Computed values

* Zn2NBr in Pna21: PET-OMAD-S (machine-learned potential) average volume per atom 17.5 A^3/atom
* (101̄1)-oriented Mg₆Pt₂Ag surface in P3̄m1, No. 164, t_film = 7.2 Å: SevenNet-0 (machine-learned potential) surface energy per unit area 0.65 J/m²
* Ba₃CaPt₆Cu₂ in R3m, No. 160: SevenNet-0 (machine-learned potential) average volume per atom 20.8 A^3/atom
* Y₆AsSe₅ in C2/m, No. 12: DFT-PBEsol minimum optical phonon frequency ω_min at the Γ point (imaginary modes negative) 73.77 cm^-1
* TiVSn in I4/mmm, No. 139: DFT-HSE06 computed E_gap 0.00 eV
* Nb₃AgHg in Fmm2, No. 42: PET-MAD-S 1.6 (machine-learned potential) average volume per atom 18.4 A^3/atom
* Pd₆AuZn₂ in Fmmm, No. 69: DFT-PBEsol heat of formation -0.30 eV per atom
* HfZr2 in P6/mmm: BLYP (remark: doubtful: it includes the strain energy of another functional's geometry) heat of formation -0.01 eV per atom
* Sc₃InSi₄O₁₄ in R3̄m, No. 166: SevenNet-0 (machine-learned potential) G_H 126.2 GPa, Young's modulus (Voigt–Reuss–Hill average) 322.6 GPa, maximum zone-centre phonon frequency ω_max of the modelled cell 845.3 cm^-1, ν_VRH 0.278, speed of sound (longitudinal, polycrystalline) 9.400 km/s, transverse acoustic velocity v_T in polycrystalline form 5.210 km/s
* (110)-oriented CrRh₈ surface in I4/mmm, No. 139, t_film = 11.3 Å: DFT-r2SCAN surface energy per unit area 2.52 J/m²
* (100)-oriented MgZn₄S₄Se surface in Imm2, No. 44, t_film = 3.9 Å: DFT-r2SCAN electron affinity 3.02 eV
* Pb5SSe3Te in Cm: PET-OMAD-S (machine-learned potential) average volume per atom 28.8 A^3/atom